First-principles data

| crystal | case | method | remark | segregation energy relative to a substitutional site in bulk Al₃Sc (negative = favorable segregation) [eV] |
|---|---|---|---|---|
| Al-site P at the [001] symmetric tilt Σ5 (210) boundary in the L1₂ intermetallic Al₃Sc | Al substitutional site, 2.2 Å off the boundary plane, 1 solute/1.12 nm² | r²SCAN | not checked against measurements | -0.97 |